Ta (Im$\bar{3}$m), F in an interstitial position (F$_{\mathrm{i}}$), HF and H$_2$ partial pressures of 1 bar each, compound formation neglected by RPBE on rescaled r2SCAN geometries (remark: not checked against measurements) => log₁₀ solubility of F (F/host atomic ratio) at 100 °C -26.2, log₁₀ solubility of F (F/host atomic ratio) at 400 °C -16.2, log₁₀ solubility of F (F/host atomic ratio) at 800 °C -11.5